First-principles data

We ran r2SCAN on Y10Ge5Sb [Amm2] and found that its crystallographic density Dx is 5.57 g cm⁻³, its energy relative to competing phases is 7 meV atom⁻¹, its atomisation energy per atom is 4.90 eV/atom and its DOS(EF) is 0.55 per eV per atom. In the lab, V5S8 (C2/m) shows a density of 3.9 g/cm³ (single crystal, F2/m setting, measured density). We ran r2SCAN on V5S8 [C2/m] and found that its crystallographic density Dx is 3.76 g cm⁻³, its energy relative to competing phases is -21 meV atom⁻¹ and its atomisation energy per atom is 4.81 eV/atom. We ran r2SCAN+rVV10 on Cd(OH)Cl [P-3m1] and found that its crystallographic density Dx is 4.54 g cm⁻³, its energy relative to competing phases is 70 meV atom⁻¹ and its atomisation energy per atom is 3.22 eV/atom. When YPt3Be2 [P6/mmm] is calculated with PBEsol, the crystallographic density Dx is 13.08 g cm⁻³, the energy relative to competing phases is -50 meV atom⁻¹ and the DOS(EF) is 0.24 per eV per atom.